Simulation summary

I2 Na6 O1 S1 in Fm-3m
functional: GGA-PBEsol
elastic constant C44: 12.67 GPa
Poisson's ratio (Hill average): 0.251
longitudinal speed of sound in a polycrystal: 3.940 km/s
transverse speed of sound in a polycrystal: 2.272 km/s
elastic Debye temperature: 259.6 K